{"compound": "potassium rhodium sulfide KRhS2", "space_group": "P-3m1", "method": "hybrid DFT (HSE06)", "remark": "without LO-TO splitting", "highest zone-center phonon frequency [cm⁻¹]": 331}
{"compound": "magnesium gold gallium sulfide Mg2AuGaS4", "space_group": "I-42m", "method": "PET-MAD-S 1.6 (machine-learned potential)", "remark": "without LO-TO splitting", "highest zone-center phonon frequency [cm⁻¹]": 354}
{"compound": "Nb-Cr compound Nb5Cr", "space_group": "Cmmm", "method": "hybrid DFT (HSE06)", "remark": "without LO-TO splitting", "highest zone-center phonon frequency [cm⁻¹]": 259}
{"compound": "Sc-Zr-V-Bi compound ScZrV2Bi2", "space_group": "I4mm", "method": "DFT (r2SCAN)", "remark": "without LO-TO splitting", "highest zone-center phonon frequency [cm⁻¹]": 266}